Simulation summary

| Compound | Symmetry | Case | Functional | Remark | Result |
|---|---|---|---|---|---|
| YZnNiGe2 | I-4m2 | Hf substituting for Y, 1 in 5 | BEEF-vdW | - | density of states within about 0.4 eV of the Fermi energy 0.255 states/eV per atom |
| Pt5U | F-43m | - | GGA-PBEsol | - | density of states within about 0.4 eV of the Fermi energy 1.356 states/eV per atom; spin polarization near the Fermi level 47.53 %; maximum local spin moment 0.758 μ_B |
| Y5SbBi4 | Immm | neutral point defect H_i, supercell size: 30 atoms | r2SCAN+SOC | - | density of states within about 0.4 eV of the Fermi energy 0.178 states/eV per atom |
| Sn3Si8C3 | Cm | - | DFT-LDA | - | density of states within about 0.4 eV of the Fermi energy 0.204 states/eV per atom |
| NiRh2MgC | P4/mmm | neutral point defect V_Mg, supercell size: 30 atoms | optPBE-vdW | - | density of states within about 0.4 eV of the Fermi energy 0.617 states/eV per atom |
| Rh2MgSi | Cmcm | neutral point defect V_Si, supercell size: 24 atoms | HISS | - | density of states within about 0.4 eV of the Fermi energy 0.353 states/eV per atom |
| AuPd8Y3 | Cm | point defect Ag_Pd (site 4 of 4), 1 out of 24 | MVS | doubtful: the cells may differ in a second way, such as a distortion that only some of them made, so their differences needn't come from the stated change | density of states within about 0.4 eV of the Fermi energy 0.416 states/eV per atom |
| Ti12In3Sn | Pmmm | - | r2SCAN meta-GGA | - | density of states within about 0.4 eV of the Fermi energy 1.370 states/eV per atom |
| V5B2Ge | I4/mcm | neutral point defect Vac_V (14-fold site), supercell size: 32 atoms | r2SCAN+rVV10 | - | density of states within about 0.4 eV of the Fermi energy 0.482 states/eV per atom |
| Al2La3I2 | P-1 | neutral point defect Al_I (next to 5 La), supercell size: 28 atoms | GGA-PBEsol | - | density of states within about 0.4 eV of the Fermi energy 0.742 states/eV per atom |
| PtPd8Te6 | Pm | pair arrangement: intermediate | OFR2 | - | density of states within about 0.4 eV of the Fermi energy 0.551 states/eV per atom |
| Ag4Y3Ca | P4/mmm | neutral point defect Y_i, supercell size: 32 atoms | DFT-LDA | - | density of states within about 0.4 eV of the Fermi energy 0.745 states/eV per atom |
| Sn3Y5 | P63/mcm | point defect Sr_Y (15-fold site), 1 out of 20 | HSE06 hybrid DFT | - | density of states within about 0.4 eV of the Fermi energy 0.458 states/eV per atom |
| GaTa3N | Cmcm | - | HSE06 hybrid DFT | - | density of states within about 0.4 eV of the Fermi energy 0.326 states/eV per atom |
| Pd2Y3Si3 | P21/m | - | DFT-LDA | - | density of states within about 0.4 eV of the Fermi energy 0.482 states/eV per atom |
| Pd12Hf3Ca | P4/mmm | point defect W_Hf (site 1 of 2), 1 out of 6 | optPBE-vdW | - | density of states within about 0.4 eV of the Fermi energy 0.333 states/eV per atom |